First-principles data

| compound | case | method | remark | thermochemical threshold at 0 K [eV] |
|---|---|---|---|---|
| the gas-phase dissociative ionization e⁻ + ZrCpMe → ZrMe⁺ + Cp + 2 e⁻ | - | ωB97M-V//ωB97X-D3(BJ) | not checked against measurements | 10.69 |
| gas-phase dissociative electron attachment e⁻ + TiCl3(acac) → TiCl2(acac) + Cl⁻ | acac: acetylacetonato | B2GP-PLYP-D3(BJ)//ωB97X-D3(BJ) | not checked against measurements | -0.25 |
| gas-phase dissociative ionization e⁻ + Zr(NH2)2(NMe2)2 → Zr(NH2)(NMe2)2 + NH2⁺ + 2 e⁻ | - | B2GP-PLYP-D3(BJ)//ωB97X-D3(BJ) | not checked against measurements | 15.33 |
| the gas-phase dissociative electron attachment e⁻ + PH2Br → PH2 + Br⁻ | - | r²SCAN-D4//ωB97X-D3(BJ) | not checked against measurements | -0.63 |
| gas-phase dissociative ionization e⁻ + BMe(NEtMe) → BMe⁺ + NEtMe + 2 e⁻ | - | B2GP-PLYP-D3(BJ)//ωB97X-D3(BJ) | not checked against measurements | 12.80 |
| reaction CBrI(g) + e⁻ → CBr(g) + I⁻(g) | - | PBE0-D3(BJ)//ωB97X-D3(BJ) | not checked against measurements | -0.88 |
| H⁺ fragment ion production via e⁻ + ZrH3 → ZrH2 + H⁺ + 2e⁻ in the gas phase | - | CCSD(T)//ωB97X-D3(BJ) | not checked against measurements | 16.75 |
| gas-phase dissociative electron attachment e⁻ + Ca(allyl)2 → Ca(allyl) + allyl⁻ | - | ωB97M-V//ωB97X-D3(BJ) | not checked against measurements | 2.14 |
| the gas-phase dissociative electron attachment e⁻ + MoCl2(OMe) → MoCl2 + OCH3⁻ | - | PBE0-D3(BJ)//ωB97X-D3(BJ) | not checked against measurements | 2.34 |
| gas-phase dissociative ionization e⁻ + La(OMe)3 → La(OMe)2 + OCH3⁺ (rearranged) + 2 e⁻ | - | B2GP-PLYP-D3(BJ)//ωB97X-D3(BJ) | not checked against measurements | 11.77 |
| gas-phase NH2⁺ formation via e⁻ + ReO2(NH2) → ReO2 + NH2⁺ + 2e⁻ | - | B2GP-PLYP-D3(BJ)//ωB97X-D3(BJ) | not checked against measurements | 15.90 |
| gas-phase dissociative ionization e⁻ + PhNO2 → Ph + NO2⁺ + 2 e⁻ | parent molecule: nitrobenzene | r²SCAN-D4//ωB97X-D3(BJ) | - | 12.50 |
| reaction SbO(OH)(g) + e⁻ → Sb(OH)(g) + O⁻(g) | - | ωB97M-V//ωB97X-D3(BJ) | not checked against measurements | 3.24 |
| gas-phase dissociative ionization e⁻ + Co(NMe2)2 → Co(NMe2)⁺ + NMe2 + 2 e⁻ | - | PBE0-D3(BJ)//ωB97X-D3(BJ) | not checked against measurements | 9.55 |
| gas-phase dissociative electron attachment e⁻ + Mo(dmae)2 → Mo(dmae)⁻ (rearranged) + dmae | dmae: 2-dimethylaminoethoxo | B2GP-PLYP-D3(BJ)//ωB97X-D3(BJ) | not checked against measurements; a ground state's spin is unsure | 5.09 |
| gas-phase DEA reaction ReBr2 + e⁻ → ReBr⁻ + Br | - | r²SCAN-D4//ωB97X-D3(BJ) | not checked against measurements | 2.55 |
| gas-phase dissociative ionization e⁻ + SiH3(OPh) → SiH3⁺ + OPh + 2 e⁻ | - | CCSD(T)//ωB97X-D3(BJ) | not checked against measurements | 12.09 |
| gas-phase dissociative ionization e⁻ + EtNH2 → NHEt⁺ (rearranged) + H + 2 e⁻ | parent molecule: ethylamine | PBE0-D3(BJ)//ωB97X-D3(BJ) | - | 9.43 |
| gas-phase dissociative ionization e⁻ + Hf(NMe2)3(OMe) → Hf(NMe2)2(OMe) + NMe2⁺ + 2 e⁻ | - | PBE0-D3(BJ)//ωB97X-D3(BJ) | not checked against measurements; a ground state's spin is unsure; the ion is taken intact, though it has a lower isomer | 12.58 |
| gas-phase DEA reaction SiF2(OH)2 + e⁻ → SiF(OH)2⁻ + F | - | CCSD(T)//ωB97X-D3(BJ) | not checked against measurements | 5.45 |
| gas-phase DEA reaction GeI3 + e⁻ → GeI2⁻ + I | - | B2GP-PLYP-D3(BJ)//ωB97X-D3(BJ) | not checked against measurements | -0.71 |
| the gas-phase dissociative electron attachment e⁻ + SiMe2(OtBu) → SiMe(OtBu) + CH3⁻ | - | ωB97M-V//ωB97X-D3(BJ) | not checked against measurements | 2.04 |
| electron-induced dipolar dissociation of gaseous RuH(PF3)2 into RuH(PF3)⁺ and PF3⁻ | - | ωB97M-V//ωB97X-D3(BJ) | not checked against measurements | 9.61 |
| gas-phase dissociative electron attachment e⁻ + HfCl3(StBu) → HfCl2(StBu) + Cl⁻ | - | B2GP-PLYP-D3(BJ)//ωB97X-D3(BJ) | not checked against measurements | 1.85 |